First-principles data

formula	space group	case	theory	result
Y$_{3}$Cu$_{4}$Si$_{4}$(100) slab	Immm	outermost layer Y$_{3}$Cu$_{4}$Si$_{4}$, subsurface Y$_{3}$Cu$_{4}$Si$_{4}$	r2SCAN meta-GGA	outward relaxation of surface Si atoms relative to the slab center 0.06 Å; outward relaxation of surface Cu atoms relative to the slab center -0.20 Å; outward relaxation of surface Y atoms relative to the slab center 0.01 Å
LaAlO$_{3}$	R$\bar{3}$c	migration of the Cr interstitial, rhombohedral, charge state +2, unpaired electrons: 4	r2SCAN meta-GGA	3D migration energy barrier E$_{m}$ 1.91 eV